Computed values

Compound  Space group  Functional  Result
ordered Ba0.5Sr0.5Pd  Amm2, #38  DFT (r2SCAN)  electrons per atom (filled shells, Ba 5p) 6.0; band centre from the Fermi level (filled shells, Ba 5p) -13.52 eV; electrons per atom (filled shells, Pd 4d) 9.7; band centre from the Fermi level (filled shells, Pd 4d) -2.35 eV
Ti2Pd5Pt5 intermetallic  C2/m, #12  DFT (r2SCAN)  interband ε2 (0.5 eV) 84; interband ε2 (0.75 eV) 66; interband ε2 (1 eV) 57; interband ε2 (1.25 eV) 47; interband ε2 (1.5 eV) 45; interband ε2 (2 eV) 38
Sr2AuGaP  P21/m  r2SCAN+rVV10  reflectance (450 nm) 42 %; reflectance (550 nm) 33 %; reflectance (633 nm) 31 %; reflectance (650 nm) 33 %
Ra2CuMn(P2O7)2  P1, #1  r2SCAN+U shifted to the HSE06 gap  refractive index at long wavelengths 1.67; electronic permittivity 2.80; refractive index at 589 nm 1.70; birefringence at long wavelengths 0.064; birefringence at 589 nm 0.082; onset of direct absorption at 1 per μm 2.62 eV
C40 vanadium digermanide  P6_422, #181  DFT (r2SCAN)  log moment slope with log volume 3.68; hydrostatic bulk modulus 143 GPa
barium chromium selenide Ba2CrSe4  Pnma, #62  r2SCAN+rVV10  electron density of states mass 1.7 m_e; effective density of conduction states at 300 K 5.5e+19 per cm³; distance to the next conduction band of its spin 0.00 eV; distance to the conduction bottom of the other spin 0.85 eV; hole mass 0.98 m_e; hole density of states mass 0.93 m_e
titanium nickel silicide TiNiSi  F-43m, #216  DFT (r2SCAN)  formation energy -0.82 eV per atom
manganese gold nitride Mn2AuN  P6_3/mmc, #194  DFT (r2SCAN)  states at Fermi level with spin-orbit coupling 0.36 per eV per atom
Sc5ZrCu4 intermetallic  P4/mmm, #123  DFT (r2SCAN)  shear modulus 43.8 GPa; Young's modulus 112 GPa; Poisson ratio 0.28; density 5.17 g/cm³; hydrostatic bulk modulus 86.6 GPa; universal anisotropy index 0.07
Li3AsO4  Pmn21  DFT (r2SCAN)  mean electron effective mass 0.60 electron masses
copper arsenide Cu5As  Cmme, #67  DFT (r2SCAN)  volume 12.3 Å³ per atom
rubidium actinium tantalum oxide Rb3AcTa2O8  P-3m1, #164  DFT (r2SCAN)  hole mass (in the ab plane) 12 m_e; hole mass (along c) 5.0 m_e
LaAsTe  Pnma  r2SCAN+rVV10  bulk modulus 64 GPa
Pd5CuZn6  Cmmm  DFT (r2SCAN)  mean Bader charge (Pd) -0.50 e; mean Bader charge (Cu) -0.01 e; mean Bader charge (Zn) 0.42 e
UBr2Cl  Cmcm  r2SCAN+rVV10  quadrupole coupling size (Cl) 10.5 MHz; highest NQR line (Cl) 5.25 MHz
sodium scandium molybdenum oxide Na2ScMoO4  P2/m, #10  r2SCAN+U  electrons per atom (filled shells, Sc 3d) 1.2; band centre from the valence band top (filled shells, Sc 3d) -3.77 eV; electrons per atom (filled shells, Mo 4d) 4.1; band centre from the valence band top (filled shells, Mo 4d) -2.69 eV; electrons per atom (filled shells, O 2p) 5.1; band centre from the valence band top (filled shells, O 2p) -3.35 eV